tetragonal O2Zr, Mg at an interstitial site (Mg_i) | DD-RSH-CAM | nearest-neighbor Mg-O distance (charge state +2) 1.97 angstrom | nearest-neighbor Mg-O distance (charge state +1) 1.96 angstrom
tetragonal HfO2, substitutional Mg impurity at the Hf site (Mg_Hf) | HSE | nearest-neighbor Mg-O distance (charge state +2) 2.02 angstrom | magnesium displacement from the lattice site in the +2 charge state 0.30 angstrom | nearest-neighbor Mg-O distance (charge state 0) 1.97 angstrom | magnesium displacement from the lattice site in the 0 charge state 0.31 angstrom | nearest-neighbor Mg-O distance (charge state -2) 2.06 angstrom | magnesium displacement from the lattice site in the -2 charge state 0.01 angstrom
tetragonal perovskite O3PbTi, substitutional Mg impurity at the Pb site (Mg_Pb) | HSE | nearest-neighbor Mg-O distance (charge state 0) 2.01 angstrom | magnesium displacement from the lattice site in the 0 charge state 0.81 angstrom
ceria (CeO2), substitutional Mg impurity at the Ce site (Mg_Ce) | r²SCAN (remark: this charge state isn't settled) | nearest-neighbor Mg-O distance (charge state 0) 2.04 angstrom | magnesium displacement from the lattice site in the 0 charge state 0.47 angstrom | nearest-neighbor Mg-O distance (charge state -2) 2.33 angstrom | magnesium displacement from the lattice site in the -2 charge state 0.03 angstrom
zeta-Nb2O5, substitutional Mg impurity at the Nb site (Mg_Nb) | DD-RSH-CAM (remark: this charge state isn't settled) | nearest-neighbor Mg-O distance (charge state -1) 1.95 angstrom | magnesium displacement from the lattice site in the -1 charge state 0.22 angstrom | nearest-neighbor Mg-O distance (charge state -2) 2.01 angstrom | magnesium displacement from the lattice site in the -2 charge state 0.18 angstrom | nearest-neighbor Mg-O distance (charge state -3) 1.98 angstrom | magnesium displacement from the lattice site in the -3 charge state 0.12 angstrom
HfZrO4 (Cmmm), Mg on Hf's site | r²SCAN | nearest-neighbor Mg-O distance (charge state -1) 2.10 angstrom | magnesium displacement from the lattice site in the -1 charge state 0.06 angstrom
WO3 (P21/c), interstitial Mg | DD-RSH-CAM | nearest-neighbor Mg-O distance (charge state +2) 2.14 angstrom | nearest-neighbor Mg-O distance (charge state +1) 2.13 angstrom